Calculated properties

Task: estimate the DLPNO-CCSD(T)/CBS//B3LYP-D4 plus ωB97M-V/SMD solvation result for the aqueous reaction with reactants Si(NH₂)₂(NHSiH₃)₂ and H₂O₂ and products NH₃ and Si(NH₂)(OOH)(NHSiH₃)₂ (un-ionized molecules at 1 M in pure water, without explicit solvation) (remark: checked against only a few measurements).
Answer: ΔG of reaction (25 °C) -33.7 kJ mol⁻¹

Q: What does DLPNO-CCSD(T)/CBS//B3LYP-D4 plus ωB97M-V/SMD solvation give for the aqueous reaction HOOCCOOH + Ti(OH)3(OTi(OH)3) → Ti(OH)3(OC(O)(C(O)(OH))) + Ti(OH)4 (undissociated molecules at 1 mol/L in pure water, no explicit solvent) (remark: checked against only a few measurements)?
A: The ΔG of reaction (25 °C) is 21.4 kJ mol⁻¹.

Q: What does DLPNO-CCSD(T)/CBS//B3LYP-D4 plus ωB97M-V/SMD solvation give for the aqueous reaction SiF(SiH3)3 + S(O)2(OH)(OOH) → SiF(SiH3)2(OSiH3) + H2SO4 (undissociated molecules at 1 mol/L in pure water, no explicit solvent) (remark: checked against only a few measurements)?
A: The ΔG of reaction (25 °C) is -546.5 kJ mol⁻¹.

Task: estimate the PBE0-D3(BJ)/SMD//B3LYP-D4 result for the aqueous reaction with reactants S(O)₂(OH)(OOH) and Si(OH)(GeH₃)₃ and products H₂SO₄ and Si(OH)(GeH₃)₂(OGeH₃) (un-ionized molecules at 1 M in pure water, without explicit solvation) (remark: checked against only a few measurements).
Answer: ΔG of reaction (25 °C) -445.3 kJ mol⁻¹

Task: estimate the LC-ωPBE-D3(BJ)/SMD//B3LYP-D4 result for the aqueous reaction with reactants Br₂ and Al(OH)₂(NH₂)(H₂O) and products NH₂Br and AlBr(OH)₂(H₂O) (un-ionized molecules at 1 M in pure water, without explicit solvation) (remark: checked against only a few measurements).
Answer: ΔG of reaction (25 °C) 35.7 kJ mol⁻¹

Q: What does ωB97M-V/C-PCM//B3LYP-D4 give for the aqueous reaction SiH2F(SiH3) + H2O2 → H2O + SiHF(OH)(SiH3) (undissociated molecules at 1 mol/L in pure water, no explicit solvent) (remark: checked against only a few measurements)?
A: The ΔG of reaction (25 °C) is -436.0 kJ mol⁻¹.

Q: What does ωB97M-V/C-PCM//B3LYP-D4 give for the reaction of Si(OH)₃(N(CH₃)(SiH₃)) with H₂O in water to form SiH₃(NHCH₃) and Si(OH)₄ (un-ionized molecules at 1 M in pure water, without explicit solvation) (remark: checked against only a few measurements)?
A: The ΔG of reaction (25 °C) is -47.3 kJ mol⁻¹.

Q: What does ωB97M-V/SMD//B3LYP-D4 give for the aqueous reaction H2O2 + Si(OH)3(OIn(OH)2(H2O)) → In(OH)2(OOH)(H2O) + Si(OH)4 (undissociated molecules at 1 mol/L in pure water, no explicit solvent) (remark: checked against only a few measurements)?
A: The ΔG of reaction (25 °C) is 25.1 kJ mol⁻¹ and the Eel(products) − Eel(reactants) is 33.6 kJ mol⁻¹.

Q: What does ωB97M-V/SMD//B3LYP-D4 give for the process H₂O + Hf(OH)₃(NHHf(OH)₃) → Hf(OH)₃(NH₂) + Hf(OH)₄ in the aqueous phase (un-ionized molecules at 1 M in pure water, without explicit solvation) (remark: checked against only a few measurements)?
A: The ΔG of reaction (25 °C) is -64.7 kJ mol⁻¹ and the Eel(products) − Eel(reactants) is -34.8 kJ mol⁻¹.

Q: What does ωB97M-V/SMD//B3LYP-D4 give for the aqueous reaction HCl + AlCl2(SbH2)(H2O) → AlCl3(H2O) + SbH3 (undissociated molecules at 1 mol/L in pure water, no explicit solvent) (remark: checked against only a few measurements)?
A: The ΔG of reaction (25 °C) is -110.3 kJ mol⁻¹ and the Eel(products) − Eel(reactants) is -106.4 kJ mol⁻¹.

Task: estimate the ωB97M-V/SMD//B3LYP-D4 result for the aqueous reaction HF + Al(OH)2(NH2)(H2O) → NH3 + AlF(OH)2(H2O) (undissociated molecules at 1 mol/L in pure water, no explicit solvent) (remark: checked against only a few measurements; the continuum hydrates HF too weakly).
Answer: ΔG of reaction (25 °C) -31.3 kJ mol⁻¹ and Eel(products) − Eel(reactants) -27.0 kJ mol⁻¹

Q: What does DLPNO-CCSD(T)/CBS//B3LYP-D4 plus ωB97M-V/SMD solvation give for the aqueous reaction with reactants H₂O₂ and ZrF₃(NH₂) and products NH₃ and ZrF₃(OOH) (un-ionized molecules at 1 M in pure water, without explicit solvation) (remark: checked against only a few measurements)?
A: The ΔG of reaction (25 °C) is -80.5 kJ mol⁻¹.

Task: estimate the ωB97M-V/SMD//B3LYP-D4 result for the reaction of Si(OH)₃(N(CH₃)(SiH₃)) with HF in water to form SiH₃(NHCH₃) and SiF(OH)₃ (un-ionized molecules at 1 M in pure water, without explicit solvation) (remark: checked against only a few measurements; the continuum hydrates HF too weakly).
Answer: ΔG of reaction (25 °C) -78.5 kJ mol⁻¹ and Eel(products) − Eel(reactants) -68.4 kJ mol⁻¹

Q: What does ωB97M-V/SMD//B3LYP-D4 give for the aqueous reaction with reactants H₂O₂ and Ge(GeH₃)₃(OGeH₃) and products H₂O and Ge(GeH₃)₂(OGeH₃)₂ (un-ionized molecules at 1 M in pure water, without explicit solvation) (remark: checked against only a few measurements)?
A: The ΔG of reaction (25 °C) is -365.9 kJ mol⁻¹ and the Eel(products) − Eel(reactants) is -379.5 kJ mol⁻¹.

Task: estimate the ωB97M-V/SMD//B3LYP-D4 result for the aqueous reaction with reactants HOCl and SiH(OH)₃ and products HCl and Si(OH)₄ (un-ionized molecules at 1 M in pure water, without explicit solvation) (remark: checked against only a few measurements).
Answer: ΔG of reaction (25 °C) -361.0 kJ mol⁻¹ and Eel(products) − Eel(reactants) -369.1 kJ mol⁻¹

Q: What does DLPNO-CCSD(T)/CBS//B3LYP-D4 plus ωB97M-V/SMD solvation give for the aqueous reaction with reactants CH₃C(O)OOH and Si(OH)₃(SiH₂CH₃) and products CH₃COOH and Si(OH)₃(OSiH₂CH₃) (un-ionized molecules at 1 M in pure water, without explicit solvation) (remark: checked against only a few measurements)?
A: The ΔG of reaction (25 °C) is -570.5 kJ mol⁻¹.